Computed values

We ran r2SCAN meta-GGA on monoclinic C26H12Br4FeO2S12 in C2/c (+1% biaxial strain in the (001) plane) and found that its net spin moment is 0.09 μB per atom.

When monoclinic SnZn2As3 in Cm is calculated with r2SCAN meta-GGA, the formation energy per atom is -0.19 eV atom⁻¹.